Compound, Symmetry, Functional, E_f [eV per atom]
ordered RuGe0.75Si0.25, R3, r²SCAN, -0.35
MgSnAsP, Cc, r²SCAN, -0.41
Al2HfTe4, P6_3/mmc, r2SCAN+rVV10, -0.53
TiPt4Zn2Al, P4/mmm, GGA-PBEsol, -0.80
BaSr2Be4Si4B4O21, Pmn2_1, r²SCAN, -3.00
ordered K2AgIn0.5Al0.5As2, I222, r2SCAN+rVV10, -0.52
Ra8Hg4Sn3Bi, Pm-3m, GGA-PBEsol, -0.58
BaNi2P8, Imm2, r²SCAN, -0.38
Ba3ScRuO6, R-3c, r²SCAN, -2.75
PdPtTe2, P-3m1, r²SCAN, -0.29
Lu3ZrN4, Pm-3m, r²SCAN, -2.05
Fe8OsAl6Si9, P-1, r²SCAN, -0.26